Formula	System	Method	Remark	Thermochemical threshold Eth(0 K) [eV]
gas-phase dissociative electron attachment e⁻ + SiH2(NHtBu) → SiH(NHtBu)⁻ + H	-	B2GP-PLYP-D3(BJ)//ωB97X-D3(BJ)	not checked against measurements	2.19
the gas-phase dissociative ionization e⁻ + WOBr2 → WBr2 + O⁺ + 2 e⁻	-	B2GP-PLYP-D3(BJ)//ωB97X-D3(BJ)	not checked against measurements; a ground state's spin is unsure	21.56
gas-phase electron-impact dissociative ionization e + As(OH)₃ → As(OH)₂⁺ + OH + 2e	-	PBE0-D3(BJ)//ωB97X-D3(BJ)	not checked against measurements	11.34
gas-phase ion-pair formation e⁻ + InCl(OtBu) → In(OtBu)⁺ + Cl⁻ + e⁻	-	B2GP-PLYP-D3(BJ)//ωB97X-D3(BJ)	not checked against measurements	6.69
dissociative ionization of gas-phase FeI₂(CO)₂ by electron impact to give FeI(CO)₂⁺ + I + 2e⁻	-	ωB97M-V//ωB97X-D3(BJ)	not checked against measurements; a ground state's spin is unsure	9.77
the gas-phase dissociative ionization e⁻ + LuF3 → LuF2⁺ + F + 2 e⁻	-	r²SCAN-D4//ωB97X-D3(BJ)	not checked against measurements	13.42
gas-phase DEA reaction YH₂(OH) + e⁻ → YH(OH) + H⁻	-	PBE0-D3(BJ)//ωB97X-D3(BJ)	not checked against measurements	2.26
gas-phase dissociative electron attachment e⁻ + Ta(O)Me3 → Ta(O)Me2⁻ + CH3	-	B2GP-PLYP-D3(BJ)//ωB97X-D3(BJ)	not checked against measurements	2.42
electron-attachment-induced dissociation of gaseous ICl into I⁻ and a neutral chlorine atom	-	PBE0-D3(BJ)//ωB97X-D3(BJ)	not checked against measurements	-0.84
gas-phase dissociative ionization e⁻ + MoO2(Me-amd) → MoO2 + Me-amd⁺ (rearranged) + 2 e⁻	Me-amd: N,N'-dimethylacetamidinato	PBE0-D3(BJ)//ωB97X-D3(BJ)	not checked against measurements	13.22
Os⁺ + O⁻ ion-pair channel in gas-phase electron–OsO collisions	-	ωB97M-V//ωB97X-D3(BJ)	not checked against measurements; a ground state's spin is unsure; spin-contaminated; lacks the spin-orbit correction	11.78
gas-phase dissociative electron attachment e⁻ + ReMe4 → ReMe3⁻ + CH3	-	r²SCAN-D4//ωB97X-D3(BJ)	not checked against measurements	2.26
gas-phase dissociative electron attachment e⁻ + RhMeF2 → RhMeF⁻ + F	-	r²SCAN-D4//ωB97X-D3(BJ)	not checked against measurements	2.45
reaction MoO₂(OH)₂(g) + e⁻ → MoO₂(OH)(g) + OH⁻(g)	-	r²SCAN-D4//ωB97X-D3(BJ)	not checked against measurements	3.07
the gas-phase dissociative electron attachment e⁻ + SiMe3(iBu) → SiMe3⁻ + iBu	-	ωB97M-V//ωB97X-D3(BJ)	not checked against measurements	2.95
gas-phase dissociative ionization e⁻ + Ti(SiH3)(OMe)3 → Ti(OMe)3 + SiH3⁺ + 2 e⁻	-	ωB97M-V//ωB97X-D3(BJ)	not checked against measurements	9.94
the gas-phase dissociative electron attachment e⁻ + HfCl3(NCO) → HfCl3 + NCO⁻	-	r²SCAN-D4//ωB97X-D3(BJ)	not checked against measurements	2.02
gas-phase dissociative electron attachment e⁻ + Ru(C6H6)(chd) → Ru(chd)⁻ + C6H6	chd: 1,3-cyclohexadiene	ωB97M-V//ωB97X-D3(BJ)	not checked against measurements	2.75
gas-phase ion-pair formation e⁻ + SiMe(NH2) → SiMe⁺ + NH2⁻ + e⁻	-	PBE0-D3(BJ)//ωB97X-D3(BJ)	not checked against measurements	10.94
gas-phase dissociative ionization e⁻ + AlMe3(OH2) → AlMe2(OH2)⁺ + CH3 + 2 e⁻	-	PBE0-D3(BJ)//ωB97X-D3(BJ)	not checked against measurements	8.53
gas-phase dissociative ionization e⁻ + GeH(OMe)3 → Ge(OMe)3 + H⁺ + 2 e⁻	-	B2GP-PLYP-D3(BJ)//ωB97X-D3(BJ)	not checked against measurements	17.00
dissociative ionization of gas-phase AsO(OH) by electron impact to give As(OH)⁺ + O + 2e⁻	-	r²SCAN-D4//ωB97X-D3(BJ)	not checked against measurements	14.14
gas-phase electron-impact dissociative ionization e + AlCl(NCO) → AlCl⁺ + NCO + 2e	-	ωB97M-V//ωB97X-D3(BJ)	not checked against measurements	12.23
ion-pair production in the gas phase (e + HfCl₄(PH₃) → HfCl₃(PH₃)⁺ + Cl⁻ + e)	-	PBE0-D3(BJ)//ωB97X-D3(BJ)	not checked against measurements	7.62